We ran r2SCAN+rVV10//rev-vdW-DF2 on IrO$_{3}$(ads) → IrO$_{2}$(ads) + O(ads) on the Ir(211) surface (remark: this method puts whole depositions too far uphill) and found that its ΔE of reaction with adsorbates at infinite separation is -1.52 eV.